formula & theory & segregation energy per defect [eV] & boundary energy [J/m²] & excess volume [Å] \\
\hline
Σ3(111) GB in Cu with a vacancy at the large-volume site and S substituting for Cu at the small-volume site, in a 3× supercell & PET-MAD (a learned potential) & -0.207 & 0.767 & 1.38 \\